Calculated properties

Crystal	Space group	Case	Method	Longest distance from Ni to its first shell of neighbours [Å]	Change in volume [%]
NiB	Cmcm	at 9 GPa	GGA-PBEsol	2.127	-2.944